DFT results

Task: estimate the r²SCAN ΔSCF on r²SCAN+rVV10 geometries result for a Hf atom (bonded to 4 Cl, and to 2 F of the surface) of intact adsorbed HfCl4 on amorphous HfO2 surface at a coverage of 6.7 F atoms per nm² (adsorbate coverage of 0.84 per nm²) (remark: its lab check passed, but had no case like this; one small patch, and a learned potential made the glass; the surface is metastable, as it has a lower form; its calibration, in a metal, may not carry over; a bond of the surface opens; less sure for a transition metal in a compound).
Answer: core-level Hf 4f7/2 binding energy (from the vacuum level of the adsorbate-free surface, calibrated to one measured line) 22.89 eV